Simulation summary

| Formula | Symmetry | Theory | Volume [Å³ per atom] |
|---|---|---|---|
| NbPdCu | P-6m2 | DFT-r2SCAN | 15 |
| CsTl2TeSe | P21/m | r2SCAN+rVV10 | 38 |
| Eu3Re2O10 | C2/m | DFT-r2SCAN | 13 |
| Ca2YAg3 | #65 | DFT-r2SCAN | 24 |
| Ba7Rh3 | #186 | DFT-r2SCAN | 38 |
| ordered PuI0.5Cl1.5 | #12 | r2SCAN+U | 39 |
| Pd5Cu2Au5 | #12 | DFT-r2SCAN | 15 |
| YSc2Sb3 | I4/mmm | r2SCAN+rVV10 | 27 |
| Sr2Cu3Au | Fmmm | DFT-r2SCAN | 23 |
| Fr2CeCl6 | #164 | r2SCAN+U | 34 |
| Cs3PdBr5 | #127 | r2SCAN+rVV10 | 39 |
| CrFe4Ga | #74 | DFT-r2SCAN | 12 |
| NaAgSrI4 | Imma | r2SCAN+rVV10 | 39 |
| K2AgZnCl5 | Cmc21 | r2SCAN+rVV10 | 25 |
| NaCe5Te8 | #82 | r2SCAN+rVV10 | 31 |
| rubidium hexafluorotungstate(V) | #2 | r2SCAN+U | 16 |